According to r²SCAN+rVV10, polar orthorhombic (Pca21) Hf0.5Zr0.5O2 with Ca on 3.12% of the cation sites and compensating vacancies on 1.56% of the O sites ((111) film at -3% biaxial strain, one quasi-random Zr16Hf15CaO63 cell, uniform polarization reversal with oxygen crossing the cation planes, through Pbcm) (remark: this method missed its lab check; real films switch at far lower fields) has a forward intrinsic coercive field (maximum-slope estimate from the switching path) of 15.0 MV/cm and an intrinsic switching field from the maximum slope of the energy path, backward of 16.7 MV/cm.